Computed values

La2CuSn2 (space group C2/m, monoclinic) by r²SCAN -> N(EF) with SOC 0.35 per eV per atom
Hf4Fe3Ru (space group P4/mmm) by r²SCAN -> N(EF) with SOC 0.26 per eV per atom, cohesive energy per atom with spin-orbit coupling (SOC) 5.82 eV/atom
Ba3IrIn2 (space group C2/c) by r²SCAN -> N(EF) with SOC 0.70 per eV per atom
Li2PtIn (space group F-43m, cubic) by r²SCAN -> N(EF) with SOC 0.34 per eV per atom